First-principles data

At the r2SCAN+rVV10 level, a single Si-for-B substitution adjacent to adsorbed atomic hydrogen in a monolayer of hexagonal BN in vacuum shows a thermodynamically stable charge state with the Fermi level at mid-gap of 0.00 e. At the LAK on r2SCAN geometries level, an H atom (neighbours In at 1.87 Å (which has 4 O), Zn at 1.93 Å (4 O); nearest O at 2.61 and 2.73 Å) at an O vacancy holding two H (charge 0; as two H on metals; the missing O was bonded to 2 In and 2 Zn; nearest metals In at 2.1 Å, Zn at 2.2 Å, Zn at 2.4 Å, In at 2.8 Å and Zn at 3.0 Å) in a-InZnO (In:Zn = 1:2) (remark: such values missed their lab check, which had only other elements; a learned potential made the glass; includes a lasting rearrangement of the glass) shows a ²H QCC (C_Q) of 0.049 MHz and an asymmetry parameter of the nuclear quadrupole interaction of 0.08.